Calculated properties

substitutional F on the O site in amorphous Ga-Zn-O (Ga:Zn = 1:2), O site with d(O–Ga) = 1.77 Å and d(O–Zn) = 1.90, 1.96 Å in the defect-free cell by HSE06 (relaxed in HSE06) (remark: a learned potential made the glass; not checked against measurements; one site in one model) -> reaction energy of filling the O vacancy (negative if favourable) (from ½F2, charge 0 when empty and +1 when filled, Fermi level at the conduction band minimum) -3.74 eV, reaction energy of filling the O vacancy (negative if favourable) (from ½F2, charge +2 when empty and +1 when filled, Fermi level at the conduction band minimum) -5.33 eV